Task: estimate the r2SCAN result for Y2NiZn2 [C2/m].
Answer: formation enthalpy -0.39 eV atom⁻¹

Q: What does r2SCAN give for HfZr2Zn3 [P4/mmm]?
A: The formation enthalpy is -0.29 eV atom⁻¹.

Q: What does r2SCAN give for La2Ag4InSn3 [P-4m2]?
A: The formation enthalpy is -0.47 eV atom⁻¹.

Q: What does r2SCAN give for Ca2ZnSn2 [C2/m]?
A: The formation enthalpy is -0.62 eV atom⁻¹.